Calculated properties

With r2SCAN, we obtain for ThCe$_2$Na$_3$S$_6$ [C2/m] a largest sphere-integrated spin magnetic moment of 1.10 μB.
Calculations on PdNiF$_2$ [R$\bar{3}$m] with r2SCAN+U+rVV10 yield a largest sphere-integrated spin magnetic moment of 1.72 μB.
Calculations on pyrochlore gadolinium ruthenate with r2SCAN yield a largest sphere-integrated spin magnetic moment of 6.83 μB.
With r2SCAN, we obtain for SnPdGd [Pnma] a largest sphere-integrated spin magnetic moment of 7.12 μB and an energy of the lowest competing magnetic order relative to the lowest altermagnetic order of -2.5 meV per magnetic atom.